DFT results

Crystal & Space group & Method & Electron band mass [m_0] \\
\hline
Al2SnO4 & Ama2 & r2SCAN & 0.91 \\